{"formula": "HfSiO4", "sg": "I41/amd, No. 141", "case": "B–Ti defect pair (B_Si–Ti_Hf), q = 0, S = 1/2, approximate Cs symmetry", "xc": "PBEsol on HSE06 geometries", "remark": "a lower, rearranged state exists", "net spin on all the B atoms [electrons]": 0.00, "net spin on all the Hf atoms [electrons]": -0.01, "net spin on all the O atoms [electrons]": 1.05, "net spin on all the Si atoms [electrons]": 0.00, "net spin on all the Ti atoms [electrons]": -0.04}
{"formula": "zinc-blende BN", "case": "C–vacancy defect pair (C_N–Va_N), q = -1, S = 1/2, approximate Cs symmetry", "xc": "DD-PBE0 on HSE06 geometries", "net spin on all the B atoms [electrons]": 0.85, "net spin on all the C atoms [electrons]": 0.00, "net spin on all the N atoms [electrons]": 0.15}
{"formula": "hexagonal GaN", "case": "B–Sc defect pair (B_Ga–Sc_Ga), q = +1, S = 1/2, approximate Cs symmetry", "xc": "DD-PBE0 on HSE06 geometries", "net spin on all the B atoms [electrons]": 0.00, "net spin on all the Ga atoms [electrons]": -0.01, "net spin on all the N atoms [electrons]": 1.01, "net spin on all the Sc atoms [electrons]": 0.00}
{"formula": "C", "sg": "Fd-3m", "case": "B on C's site next to S on C's site, charge 0, spin 1/2, about Cs symmetry", "xc": "HSE06", "net spin on all the B atoms [electrons]": 0.01, "net spin on all the C atoms [electrons]": 0.65, "net spin on all the S atoms [electrons]": 0.34}